non-crystalline SiO₂ with an areal fluorine density of 4.1 atoms nm⁻², reaction F* + BuSH → SBu* + HF (BuSH = butanethiol), 1.45 nm² cell
functional: optB88-vdW//r2SCAN+rVV10
remark: r2SCAN+rVV10 missed its lab check on barriers; one patch of a glass that a learned potential made; the slab has a lower form
Ea from the adsorbed state: 1.81 eV
transition-state energy relative to the separated reactants: 0.95 eV

amorphous InGaZnO4 of low density (5.24 g/cm³), O atom (bonded to 3 In and 1 Zn; 3.00 Å from the defect) at an O vacancy (charge 0; the missing O was bonded to 1 In, 1 Ga and 1 Zn; nearest metals In at 1.4 Å, Ga at 1.4 Å, Zn at 2.6 Å, Zn at 3.4 Å and Zn at 3.5 Å)
functional: r2SCAN
remark: not checked against measurements; a learned potential made the glass; with the core hole its sign may differ
O 1s binding energy shift in the initial-state approximation, relative to the O mean in the pristine film: 0.19 eV
initial-state contribution to the O 1s binding energy shift, referenced to the same atom with no defect present: -0.05 eV